Li6Cu8Zn15 in R-3m, #166; r2SCAN, for the best-conducting or the mean polarisation; Epl of the lowest plasmon mode (best-conducting or average polarization): 13.04 eV
Mg3Pd3SnSb2 in I-4m2, #119, wavelength: 633, thickness: 10; PBEsol, for the best-conducting or the mean polarisation; Epl of the lowest plasmon mode (best-conducting or average polarization): 2.16 eV
Mg6AuGa2 in P-6, #174; r2SCAN, for the best-conducting or the mean polarisation; Epl of the lowest plasmon mode (best-conducting or average polarization): 12.06 eV
MgZrSi in Pnma, #62, wavelength: 633, thickness: 10; PBEsol, for the best-conducting or the mean polarisation; Epl of the lowest plasmon mode (best-conducting or average polarization): 15.82 eV